First-principles data

With r²SCAN, we obtain for the (10-12) surface of Hf-Ni-Sn compound Hf5NiSn3 in P6_3/mcm (nonmagnetic calculation) (remark: perhaps lowered by a distortion) an E_surf of 1.6 J/m2.
With r²SCAN+rVV10, we obtain for the (102) surface of ScSe3 in P21/m an E_surf of 0.3 J/m2.
Calculations on the (0001) surface of La3N2 (lanthanum nitride) in P-3m1 with r²SCAN+rVV10 yield an E_surf of 0.7 J/m2.
Calculations on the (101) surface of BiMgSe2I in C2/m with r²SCAN yield an E_surf of 0.2 J/m2.
With r²SCAN, we obtain for the (101) surface of Sc-Ni-Zn compound ScNi6Zn6 in Immm (nonmagnetic calculation) an E_surf of 1.6 J/m2.
With r²SCAN, we obtain for the (112) surface of ZrNbAl6 in P4/mmm an E_surf of 1.7 J/m2.
With r²SCAN+rVV10, we obtain for the LuSb15Br48(010) surface in Cm an E_surf of 0.2 J/m2.
Calculations on the (101) surface of Y5Si4 (yttrium silicide) in P4_12_12 with r²SCAN yield an E_surf of 1.2 J/m2.
With r²SCAN, we obtain for the Ta3AsTe3(20-21) surface in P6_3/m an E_surf of 0.8 J/m2.
With r²SCAN, we obtain for the (10-11) surface of IrGe4 in P3121 (another cut) an E_surf of 1.0 J/m2.
Calculations on the (010) surface of BiVO4 in Pbcn with r²SCAN+rVV10 yield an E_surf of 0.5 J/m2.
With r²SCAN, we obtain for the (10-11) surface of Ca2GdO3 in P-3m1 an E_surf of 0.9 J/m2.
With r²SCAN+rVV10, we obtain for the (100) surface of Ca3BiO (calcium bismuth oxide) in Pm-3m an E_surf of 0.2 J/m2.
Calculations on the Ga7Ag16SbB8S32(100) surface in I-4 with r²SCAN (remark: perhaps lowered by a distortion) yield an E_surf of 0.6 J/m2.
Calculations on the (012) surface of Y-Pd-Ga compound Y2Pd5Ga5 in Pmmm with r²SCAN yield an E_surf of 1.3 J/m2.
With r²SCAN, we obtain for the (0001) surface of Ni-Pt compound Ni3Pt4 in R3 (nonmagnetic calculation) an E_surf of 1.8 J/m2.
With r²SCAN, we obtain for the (151) surface of Fe-Pd compound FePd5 in Cmmm an E_surf of 1.7 J/m2.
With r²SCAN, we obtain for the (101) surface of Pd2B (palladium boride) in Pnnm an E_surf of 1.7 J/m2.
With r²SCAN+rVV10, we obtain for the (131) surface of Fe5B6 in Cmmm an E_surf of 2.1 J/m2.
With r²SCAN, we obtain for the Ge3Te4(01-15) surface in R-3m an E_surf of 0.2 J/m2.
Calculations on the Cu7CaP8N16(102) surface in I-4 with r²SCAN yield an E_surf of 0.6 J/m2.
With r²SCAN+rVV10, we obtain for the (100) surface of anatase TiO2 in I41/amd an E_surf of 0.9 J/m2. When TiO2 (anatase, I41/amd) is measured, the mean surface energy is 0.7 J/m².
Calculations on the (0001) surface of CdTi3N2 in P63/mmc with DFT-LDA yield an E_surf of 1.8 J/m2.
With r²SCAN+rVV10, we obtain for the (111) surface of Cu2CdSnTe2S2 in C2 (remark: may be polar) an E_surf of 0.5 J/m2.
With r²SCAN+U+rVV10, we obtain for the alpha-Fe2O3(01-12) surface in R-3c an E_surf of 1.6 J/m2. As measured, Fe2O3 (haematite, R-3c) has a mean surface energy of 1.357 J/m² (surface free energy in vacuo).
With r²SCAN, we obtain for the (11-3) surface of Zr2Ta3Ge4 in P21/c an E_surf of 1.9 J/m2.
With r²SCAN, we obtain for the Al2SrSiO3N2(121) surface in P2_12_12_1 (remark: may be polar) an E_surf of 1.6 J/m2.
With r²SCAN, we obtain for the (001) surface of YMoO3 (yttrium molybdenum oxide) in Pnma an E_surf of 1.6 J/m2.
Calculations on the double perovskite WMgLaNaO6(001) surface in C2/m with r²SCAN yield an E_surf of 0.8 J/m2.
With r²SCAN, we obtain for the Zn8Ge4Si4P15N(1-10) surface in P1 (remark: may be polar) an E_surf of 1.0 J/m2.
With r²SCAN, we obtain for the (20-1) surface of Zr2CuGe2 (zirconium copper germanide) in C2/m an E_surf of 1.5 J/m2.
Calculations on the (20-1) surface of CoGaGe (cobalt gallium germanide) in P2_1/m (nonmagnetic calculation) with r²SCAN yield an E_surf of 1.1 J/m2.